Simulation summary

We ran hybrid DFT (HSE06) on C2N3Ti5 in Immm (under biaxial strain of +1.5% in the (001) plane) and found that its cell volume per atom is 9.8 Å^3/atom.